Computed values

## acetylacetone (enol) adsorbed on α-cristobalite SiO2(101) with 2.4 OSiMe3 and 2.4 OH per nm², coverage 0.61 per nm², intact
HSE06-D3//r2SCAN+rVV10 results
remark: not checked against measurements; distant slab atoms move, so it may depend on the cell's size; one of several forms of this termination; at best metastable, as a reacted form is lower in r2SCAN+rVV10
electronic adsorption energy ΔE$_{ads}$, exothermic negative: -0.71 eV

## AsCl3 adsorbed on hydroxylated α-Al2O3(0001), with 15.3 bridging OH per nm², coverage 0.73 per nm², intact
r2SCAN+rVV10 results
remark: not checked against measurements
electronic adsorption energy ΔE$_{ads}$, exothermic negative: -0.80 eV

## atomic F adsorbed on Si(100)-(2×1), with one NH2 and one H on each dimer, and every NH2 on the same side of the row, coverage 0.85 per nm²
HSE06-D3//r2SCAN+rVV10 results
remark: not checked against measurements; a bond of the surface opens
electronic adsorption energy ΔE$_{ads}$, exothermic negative: -3.76 eV
E$_{ads}$ (vs. ½ F$_2$): -2.99 eV